First-principles data

Zr2TaNb6Pb [P4/mmm] by r2SCAN → E_form 0.0 eV per atom
Na₂AgPS₄ [#4] by r2SCAN → E_form -0.8 eV per atom